{"compound": "CaLaBi", "space_group": "#139", "method": "r²SCAN", "formation energy [eV per atom]": -0.92}